According to r2SCAN meta-GGA, the (20-1) surface of K5Bi2Sb2 (space group C2/m) (remark: perhaps lowered by a distortion) has a surface energy σ of 0.20 J/m2.
At the r2SCAN meta-GGA level, SnIn₂ZnP₄ (space group I4̄) shows a bulk modulus of 71 GPa.
At the derived from AMSET without the carriers' screening of phonons (r2SCAN's bands fitted to HSE06's, with spin-orbit coupling), and from the phonons' Boltzmann equation (r2SCAN+rVV10) level, Sn2P2S6 (space group P21/c) shows a ZT_max (p-type, T = 600 K, κph scaled from 300 K) of 0.6.
At the HSE06 hybrid DFT level, Cd₄MgSe₅ (space group P3m1) shows a static dielectric constant of 8.8.
At the r2SCAN meta-GGA level, AlB2-type TaB2 (space group P6/mmm) shows a width of the photon-energy range with indefinite permittivity of 0.00 eV, a CIE 1976 a,b chroma of 1, a CIE 1976 lightness (L*) of 87, a CIELAB a* of 1, a yellowness (b*) of 0.0 and a ratio of the two largest principal plasma energies (smaller/larger) of 0.96.
According to Boltzmann equation in the hybrid HSE06, MnWO4 (space group P2/c) (temperature: 300) has an avg. phonon linewidth/frequency (300 K, BTE, HSE06) of 2.22 % and a wave-like tunneling fraction of κL at 300 K from the Boltzmann transport equation with HSE06 of 7.08 %.
According to r2SCAN meta-GGA, Al₃ScN₄ (space group Pmn2₁) (temperature: 300) has a c-axis lattice thermal conductivity at 300 K from the Boltzmann transport equation with r2SCAN of 67.38 W/m·K.
At the G0W0 with spin-orbit coupling level, In2Te2Se (space group Cc) shows a theoretical bandgap of 1.75 eV.
At the r2SCAN+rVV10 level, AuSiP (space group R3m) shows a ΔEf of -0.21 eV atom⁻¹.
According to r2SCAN meta-GGA, the (110) surface of YMg2In3 (space group Cmmm) has a workfunction of 3.96 eV.
At the r2SCAN meta-GGA level, AlNiDy (space group P6̄2m) shows a mean atomic volume of 17.8 Å³/atom.
According to TASK, SnS₂ (space group R3̄m) has a theoretical Eg^dir − Eg (TASK) of 0.20 eV.